Computed values

When gaseous AsO(OH) (name: hydroxooxoarsenic) is calculated with ωB97M-V without VV10//ωB97X-D3(BJ) (remark: not checked against measurements), the rotationally averaged electronic polarisability in the static limit is 5.23 Å3.

We ran ωB97M-V without VV10//ωB97X-D3(BJ) on gaseous Si(OH)3 (name: trihydroxosilicon) (remark: not checked against measurements) and found that its rotationally averaged electronic polarisability in the static limit is 6.53 Å3.

When gaseous [CuI]2 (name: copper monoiodide dimer) is calculated with ωB97M-V without VV10//ωB97X-D3(BJ) (remark: not checked against measurements), the rotationally averaged electronic polarisability in the static limit is 16.4 Å3.

We ran ωB97M-V without VV10//ωB97X-D3(BJ) on gaseous Te(SH) (name: (sulfanyl)tellurium) (remark: not checked against measurements) and found that its rotationally averaged electronic polarisability in the static limit is 9.41 Å3.

We ran ωB97M-V without VV10//ωB97X-D3(BJ) on gaseous SnF2Cl (name: chlorodifluorotin) (remark: not checked against measurements) and found that its rotationally averaged electronic polarisability in the static limit is 7.81 Å3.

We ran ωB97M-V without VV10//ωB97X-D3(BJ) on gaseous NbCl4(SMe) (name: tetrachloro(methanethiolato)niobium) (remark: not checked against measurements) and found that its rotationally averaged electronic polarisability in the static limit is 21.1 Å3.

When gaseous InF3(SMe2) (name: (dimethyl sulfide)trifluoroindium) is calculated with ωB97M-V without VV10//ωB97X-D3(BJ) (remark: not checked against measurements), the rotationally averaged electronic polarisability in the static limit is 11.5 Å3.

When gaseous RhF3 (name: rhodium trifluoride) is calculated with ωB97M-V without VV10//ωB97X-D3(BJ) (remark: not checked against measurements), the rotationally averaged electronic polarisability in the static limit is 5.33 Å3.